DFT results

## KPbSb(101) surface (Pnma, #62)
r2SCAN results
surface energy per unit area: 0.27 J/m2

## Ir₃AlBi₂(0001) surface (P6̄2m, #189)
r2SCAN results
surface energy per unit area: 0.36 J/m2

## Hf₃In₂P₂(101̄7) surface (R3̄m, #166)
r2SCAN results
surface energy per unit area: 0.66 J/m2

## TaCuSi(101̄0) surface (P6̄2m, #189)
r2SCAN results
surface energy per unit area: 2.18 J/m2

## NbNi (Fd-3m), (210) surface, no spin
r2SCAN results
surface energy per unit area: 2.59 J/m2

## Sc₃ZnAl₇Ge(113) surface (Pmmm, #47)
r2SCAN results
surface energy per unit area: 1.23 J/m2

## MgGa₆Al₅Nb₃O₂₄(101̄) surface (Cm, #8)
r2SCAN results
surface energy per unit area: 1.13 J/m2

## La₂RuN₃(023) surface (C2/c, #15)
r2SCAN+rVV10 results
surface energy per unit area: 1.20 J/m2

## BeSi₄O₉(010) surface (Cccm, #66)
r2SCAN results
surface energy per unit area: 0.71 J/m2

## ZnBe₃Te₄(112̄) surface (C2, #5)
r2SCAN results
surface energy per unit area: 0.40 J/m2

## V₂Ir₂Ge₉(101) surface (Imm2, #44)
r2SCAN results
remark: may be polar
surface energy per unit area: 1.36 J/m2

## AgAl(AsO₄)F(100) surface (Pnna, #52)
r2SCAN+rVV10 results
surface energy per unit area: 0.97 J/m2

## α-thorium disilicide(112) surface
r2SCAN results
surface energy per unit area: 0.92 J/m2

## orthorhombic calcium manganite(100) surface
r2SCAN results
surface energy per unit area: 1.36 J/m2

## ordered CsI₀.₅Cl₂.₅(001) surface (P2₁/m, #11)
r2SCAN results
surface energy per unit area: 0.11 J/m2

## HfCuSi(013) surface (Pnma, #62)
PBEsol results
surface energy per unit area: 2.18 J/m2

## SrSn₂P₂(0001) surface (R3̄m, #166)
r2SCAN results
surface energy per unit area: 0.18 J/m2

## Cs₂TlP₇(101̄) surface (Cc, #9)
r2SCAN+rVV10 results
surface energy per unit area: 0.24 J/m2

## Rb₆PdGe₄Cl₂₄(001) surface (Cm, #8)
r2SCAN+rVV10 results
surface energy per unit area: 0.08 J/m2

## Tl2Ca2O5 (Cmcm), (131) surface
r2SCAN results
surface energy per unit area: 0.83 J/m2

## TlBaLaSc₂Se₂S₄(130) surface (Cc, #9)
r2SCAN results
surface energy per unit area: 0.53 J/m2

## ScIrAl (Cmcm), (130) surface
r2SCAN results
surface energy per unit area: 1.56 J/m2

## Sm₂SbSi₆N₁₁(001) surface (P4bm, #100)
r2SCAN results
remark: may be polar
surface energy per unit area: 2.48 J/m2

## ordered Cs₂.₅Rb₀.₅InBiAs(001) surface (C2, #5)
r2SCAN+rVV10 results
surface energy per unit area: 0.17 J/m2

## MgCo₂O₄ (magnesium cobaltite) (P4₁22, #91), (001) face
r2SCAN results
remark: may be polar
surface energy per unit area: 1.53 J/m2

## BeIn₂SnAs₂P₂(100) surface (Fmm2, #42)
r2SCAN results
surface energy per unit area: 0.77 J/m2

## ScMnPd₂(111) surface (P4/mmm, #123)
r2SCAN results
surface energy per unit area: 1.34 J/m2

## ordered Ta₀.₅Nb₀.₅N(101̄2) surface (P6̄, #174)
r2SCAN results
surface energy per unit area: 2.49 J/m2

## Au₃Ge₂Si₃P₆(211) surface (I4̄3m, #217)
r2SCAN results
remark: may be polar
surface energy per unit area: 0.91 J/m2

## Ag₃SnGe₃SiP₆(211̄) surface (Cm, #8)
r2SCAN+rVV10 results
remark: may be polar
surface energy per unit area: 1.07 J/m2

## Pb₃Bi₂Te₆(001) surface (Cmcm, #63)
r2SCAN+rVV10 results
surface energy per unit area: 0.29 J/m2

## Dy₂MgTiO₆(112̄0) surface (R3m, #160)
r2SCAN results
surface energy per unit area: 0.80 J/m2